Within r2SCAN+rVV10//rev-vdW-DF2, Ru(C2H4) adsorbed on Ru(0001) (remark: the same calculation in rev-vdW-DF2 missed its lab check) is found to have a formation energy with Ru(s), CH4(g) and H2(g) as reference states of 2.27 eV.
F_i in low-density a-InGaZnO4 (ρ = 5.24 g/cm³) (mean over sites, Fermi level at the conduction band minimum, against ½F2) was studied in DD-PBE0 (remark: a learned potential made the glass; not checked against measurements), where its E_form, charge state -1 equals -3.84 eV.